First-principles data

Calculations on rock-salt LaTe (Fm-3m) with r²SCAN yield a modulus of elasticity in shear of 23 GPa and a Young modulus of 62 GPa. Calculations on Li$_2$MnTeO$_6$ (#163) with r²SCAN+rVV10 yield a modulus of elasticity in shear of 42 GPa and a Young modulus of 111 GPa. With r²SCAN, we obtain for CaPtAl (#62) a modulus of elasticity in shear of 33 GPa and a Young modulus of 89 GPa. With r²SCAN, we obtain for HfCoSn (#189) a modulus of elasticity in shear of 80 GPa and a Young modulus of 203 GPa. Calculations on CrV$_2$N$_3$ (#166) with PBE yield a modulus of elasticity in shear of 234 GPa and a Young modulus of 561 GPa. Calculations on PdPtSe$_2$ (#84) with r²SCAN yield a modulus of elasticity in shear of 32 GPa and a Young modulus of 87 GPa. Calculations on AcAl2Ge2 (P-3m1) with r²SCAN yield a modulus of elasticity in shear of 36 GPa and a Young modulus of 92 GPa. With r²SCAN, we obtain for ScB3O6 (R3) a modulus of elasticity in shear of 51 GPa and a Young modulus of 135 GPa. Calculations on Sc$_3$Zr$_6$In (#11) with r²SCAN yield a modulus of elasticity in shear of 42 GPa and a Young modulus of 109 GPa. With r²SCAN, we obtain for AlVO$_4$ (#63) (NM calculation) a modulus of elasticity in shear of 76 GPa and a Young modulus of 188 GPa. With r²SCAN+U, we obtain for KAcFe$_2$O$_6$ (#225) a modulus of elasticity in shear of 98.1 GPa and a Young modulus of 246 GPa. Calculations on Re$_2$C (#194) with r²SCAN yield a modulus of elasticity in shear of 282 GPa and a Young modulus of 693 GPa. Calculations on Ca$_3$VN$_3$ (#63) with r²SCAN yield a modulus of elasticity in shear of 55 GPa and a Young modulus of 138 GPa. Calculations on CsGdSnS$_4$ (#4) with r²SCAN+rVV10 yield a modulus of elasticity in shear of 13 GPa and a Young modulus of 34 GPa. With r²SCAN, we obtain for Mo$_2$CH (#164) a modulus of elasticity in shear of 111 GPa and a Young modulus of 292 GPa. Calculations on La$_4$Ni$_7$Sn$_8$ (#111) with r²SCAN yield a modulus of elasticity in shear of 22.5 GPa and a Young modulus of 62 GPa.